According to LC-ωPBE-D3(BJ)/SMD//B3LYP-D4, the aqueous cleavage of the Si-N bond of Si(NH2)3-NHSi(NH2)3 (a cluster model of silicon nitride) by HF with H3O⁺ (3 further explicit waters, etchant at 1 mol/L, its parts already together, associative path) (remark: this method missed its lab check) has a ΔG of the reactant complex vs. separated reactants (25 °C) of -83.2 kJ mol⁻¹, a first transition-state free energy referenced to the reactants at infinite separation (silicon–fluorine bond formation, 25 °C) of -61.1 kJ mol⁻¹, a ΔG of the first intermediate (adduct) vs. separated reactants at 25 °C of -126.3 kJ mol⁻¹, a Gibbs energy ΔG of transition state 2 (transfer of hydrogen) relative to the infinitely separated reactants at 25 °C of -103.7 kJ mol⁻¹, a ΔG of the second intermediate vs. separated reactants (adduct, 25 °C) of -135.5 kJ mol⁻¹ and a Gibbs free energy of TS3 (Si-O bond formation) relative to the separated reactants at 25 °C of -84.3 kJ mol⁻¹.
At the HSE06 on r²SCAN geometries level, an O atom (bonded to 2 In and 2 Zn; 3.36 Å from the defect) at an O vacancy holding one H (charge -1; as H on metal; the missing O was bonded to 2 In and 2 Zn; nearest metals Zn at 2.0 Å, Zn at 2.1 Å, In at 2.1 Å, In at 2.3 Å and In at 3.7 Å) in amorphous mixed oxide of indium, gallium and zinc in the atomic proportions 5:1:6 (remark: such values missed their lab check; a learned potential made the glass; metals trap two of the electrons, and in HSE06 such forms are almost never as stable as charge +1; includes a lasting rearrangement of the glass) shows a ¹⁷O quadrupole coupling constant (C_Q) of 3.16 MHz.
According to transition-state theory on HSE06-D3(BJ)//r²SCAN+rVV10, the reaction O-TaCl4* + H → O-TaCl3* + HCl (ligand's removal by a hydrogen atom; following O-H* + TaCl5 → O-TaCl4* + HCl; the grafted Ta is bonded to one O and one OH of the surface) on (101) surface of α-cristobalite SiO₂ with 4.9 Q³ silanols per nm² (1.63 nm² cell) (remark: not checked against measurements) has a log10(r/s⁻¹) per free site from the gas at 1 Torr and 100 °C of 3.5, a log10(r/s⁻¹) per free site from the gas at 1 Torr and 200 °C of 3.9, a log10(r/s⁻¹) per free site from the gas at 1 Torr and 300 °C of 4.2 and a log10(r/s⁻¹) per free site from the gas at 1 Torr and 400 °C of 4.4.
According to PBEsol, Co_4 cluster on the bare buckled-dimer Si(100) surface in its p(2×2) cell (lowest form found, unreacted with the surface) (remark: the same calculation in r2SCAN+rVV10 missed its lab check; an atom lies within the surface; rests on an intact structure that is metastable against reacting with the surface; its magnetic state differs between methods; the flat form isn't level) has an E_f/atom, referenced to the bulk metal of 0.44 eV and an Eb/n relative to isolated gas-phase atoms (positive = bound) of 5.38 eV.
At the B2GP-PLYP-D3(BJ)//ωB97X-D3(BJ) level, the gas-phase dissociation AsHCl2 → AsHCl + Cl (remark: not checked against measurements) shows an energy required to break the bond at T = 0 K of 3.10 eV.
According to r²SCAN, an O atom (bonded to 4 Zn; 3.57 Å from the defect) (the lower in coupling of 2 such) at an O vacancy (charge 0; the missing O was bonded to 4 Zn; nearest metals Zn at 1.5 Å, Zn at 1.7 Å, Zn at 2.0 Å, Zn at 2.1 Å and Zn at 2.8 Å) in gallium zinc oxide (amorphous, 1 Ga per 5 Zn) (remark: such values missed their lab check; a learned potential made the glass) has a ¹⁷O quadrupole coupling constant (C_Q) of -1.33 MHz and a η (EFG) of 0.19.
At the ωB97M-V//r²SCAN+rVV10 level, the reaction Al(hfac)2* + F* → Al vacancy + AlF(hfac)2(g) at a top Al atom (originally bonded to 5 F) on amorphous-phase AlF₃ (1.39 nm² cell) (remark: not checked against measurements; crowded by its periodic images; one site of one small amorphous model) shows a ΔE_des of the etch product of 3.83 eV.
At the RPA@PBEsol//r²SCAN+rVV10 level, NH3 adsorbed on GaN(0001), with NH2 on three in four of the top Ga atoms and NH3 on the rest (coverage 0.95 per nm², intact) (remark: not checked against measurements; the slab has an unscreened polarization field) shows an electronic adsorption energy ΔE_ads, exothermic negative of -0.21 eV.
At the PBE0-D3(BJ) level, the gas-phase reaction Zr(OiPr)4 + H2O → Zr(OH)(OiPr)3 + iPrOH (remark: not checked against measurements; a structure keeps a stray imaginary mode) shows a heat of reaction at 298 K (ΔH, negative if exothermic) of 13.3 kJ mol⁻¹ and a reaction entropy at 298 K and 1 bar of 38 J/(mol K).
At the r²SCAN level, an O atom (bonded to 2 In and 2 Ga; 3.99 Å from the defect) at an O vacancy (charge 0; the missing O was bonded to 2 In and 1 Ga; nearest metals In at 2.2 Å, In at 2.3 Å, Ga at 2.9 Å, In at 3.0 Å and Zn at 3.4 Å) in amorphous In-Ga-Zn oxide (In:Ga:Zn = 2:3:1) (remark: such values missed their lab check; a learned potential made the glass; it may ionize in a larger cell) shows a ¹⁷O quadrupole coupling constant (C_Q) of 2.53 MHz and a η (EFG) of 0.75.
According to RPBE on rescaled r²SCAN geometries, a freestanding 0.43-nm-diameter nanowire oriented along the [111] direction of cubic rhodium metal (Fm3̄m, cubic) (7 atoms per repeat, in a competing spin state with moments of up to 1.38 μB that sum to 9.28 μB) (remark: functionals differ widely on its moments) has a ΔE per 7-atom cell with respect to the magnetic configuration with moments of up to 1.29 μB totalling 8.6 μB of -0.006 eV.
At the r²SCAN ΔSCF level, an O atom (neighbours Zn at 1.96 Å (which has 4 O), Zn at 2.05 Å (4 O), In at 2.07 Å (5 O), Zn at 2.36 Å (5 O), Zn at 2.44 Å (5 O)) in indium zinc oxide (amorphous, 1 In per 3 Zn) (defect-free, quenched sample 2) (remark: not checked against measurements; a learned potential made the glass) shows an EB(O 1s) − ⟨EB(O 1s, defect-free film)⟩ of 0.06 eV.
According to optB88-vdW//rev-vdW-DF2, the bond scission of adsorbed BOH that gives OH* and B* on molybdenum (321) (remark: the same calculation in rev-vdW-DF2 missed its lab check) has a forward barrier Ea,fwd, referenced to the adsorbed reactant of 0.64 eV.
At the PBE0-D3(BJ) level, the gas-phase reaction SiMe → Si + Me shows a d_reactant(Si-C), leaving ligand of 1.888 angstrom, an overall Wiberg-Mayer bond order between the leaving ligand and the rest of the complex of 1.02, an inverse compliance constant of the breaking bond of 245 N/m, a net charge on the dissociating ligand in the undissociated reactant from Bader analysis of -0.73 e and a vertical electronic dissociation energy (unrelaxed fragments) of 337 kJ mol⁻¹.
At the HISS level, interstitial H neighboring N at the O position in monoclinic hafnia (on the O site with 4 Hf neighbours at a mean 2.20 Å, net spin 1 μB at charge -1 and 0 μB at charge -2, in a metastable form at charge -1) (remark: one charge is never the lowest (negative U); the pair isn't bound at some charges; one vibration describes it poorly; such values missed their lab check) shows a Huang–Rhys factor S for relaxation in charge state -1 from the geometry of charge state -2 of 53, an effective vibrational energy ħΩ of the charge -1 state along the -1/-2 configuration coordinate of 32 meV, a Huang–Rhys factor S for relaxation in charge state -2 from the geometry of charge state -1 of 49, an effective vibrational energy ħΩ of the charge -2 state along the -1/-2 configuration coordinate of 41 meV and a luminescence band width at 0 K for capture of an electron by the defect with charge -1 of 0.61 eV.
According to HSE06, interstitial N in zinc-blende silicon carbide (in its lowest form at each charge) (remark: the spin is unsure; not checked against measurements) has a change in charged-state formation energy at EF = VBM, q = +1, hydrostatic ΔV/V = -1.5% of 228 meV, a change in charged-state formation energy at EF = VBM, q = +1, hydrostatic ΔV/V = +1.5% of -221 meV, a ΔEf at -2% biaxial strain in the (001) plane, lowest-energy defect orientation, q = +1, EF = E_VBM of 142 meV, a ΔEf at +2% biaxial strain in the (001) plane, lowest-energy defect orientation, q = +1, EF = E_VBM of -577 meV, a formation enthalpy change of the defect in charge state +1 with uniaxial loading along [110] to -1% strain, preferred orientation, Fermi energy at the valence-band edge of 72 meV and a formation enthalpy change of the defect in charge state +1 with uniaxial loading along [110] to +1% strain, preferred orientation, Fermi energy at the valence-band edge of -149 meV.
At the ωB97X-D3(BJ) level, gaseous NbOCl (name: chlorooxoniobium) shows a r(Nb-O) of 1.678 angstrom, a r(Nb-Cl) of 2.322 angstrom and a Cl–Nb–O interatomic angle of 119 °.
According to r²SCAN, Si-doped β-Ga₂O₃ (C2/m, 2.5% of Ga sites substituted, 9.5×10²⁰ cm⁻³) (periodic array of neutral dopants, site beside 4 O, at the undoped r2SCAN lattice, no spin-orbit coupling) (remark: not checked against measurements) has a Fermi energy measured from the bottom of the conduction band for rigid filling of the undoped host bands with as many electrons of 1.043 eV and a rigid-band DOS at EF of the host at the same n-type carrier concentration of 1.7e+21 per eV per cm³.
At the HSE06 + Boltzmann transport with a constant relaxation time level, hexagonal CaCd₂ (P6₃/mmc, hexagonal) (r2SCAN structure) (remark: the same calculation in r2SCAN missed its lab check on Hall coefficients for a constant mean free path) shows a weak-field ordinary Hall coefficient at 295 K with the magnetic field along the a axis of 10.2 ×10⁻¹⁰ m³/C, an ordinary Hall resistivity per unit field ρH/B at 295 K for weak B along c (negative for electron-like conduction) of 3.09 ×10⁻¹⁰ m³/C and an orientationally averaged weak-field ordinary Hall coefficient at 295 K of 7.80 ×10⁻¹⁰ m³/C.
At the DD-PBE0 level, a peroxide O-O dimer (self-trapped holes, defect charge +2) in amorphous In-Zn-O (1:5 In:Zn) (on atoms within a few Å of an O site at the top of the valence band, originally bonded to Zn at 1.88 Å, Zn at 2.01 Å, Zn at 2.06 Å, Zn at 2.09 Å) (remark: a learned potential made the glass; not checked against measurements, and a related check on crystals missed; one site in one model) shows an E_CBM - E(2+/0) of 1.46 eV and an E(2+/0) - E_VBM of 1.23 eV.
At the r²SCAN+rVV10//rev-vdW-DF2 level, CH3C(O)NCH adsorbed on Ir(111) (remark: the same calculation in rev-vdW-DF2 missed its lab check) shows a formation energy w.r.t. CH₄(g) + NH₃(g) + H₂O(g) + H₂(g) of 3.34 eV.
According to HSE06, interstitial C near the interface of SiO2 on the polar faces of 4H-SiC (2.2 Å into the amorphous SiO2 from interface 2, the C face, (000-1), of 4H-SiC against SiO2, bonded to 2 O + 1 Si at charge +2, bonded to 1 O + 2 Si at charge -2) (remark: one site in one model) has a total spin magnetisation in charge state -1 of 1 Bohr magnetons, a shortest bond length of the C atom, to O, charge state -1 of 1.388 angstrom, an IAO charge of the C atom, charge state -1 of -0.48 e and a Hirshfeld spin population of the most spin-polarized atom, C, charge state -1 of 0.56 Bohr magnetons.
At the r²SCAN level, wurtzite GaN alloyed with In at 8.33% of the cation sites ((0001) film at +1% biaxial strain, one quasi-random Ga44In4N48 cell) (remark: not checked against measurements) shows a cell length a of 3.246 angstrom and a cell length c of 5.202 angstrom.
According to rev-vdW-DF2, the CO adsorbate layer on the mixed Si–Ti termination of C54 TiSi₂(131) (axis convention a < b < c) (1.11 nm² cell) (remark: not checked against measurements; lies above a mixture of thinner and denser layers in rev-vdW-DF2) has an average adsorption energy per adsorbate at a coverage of 11.8 nm⁻² (negative if bound) of -1.04 eV.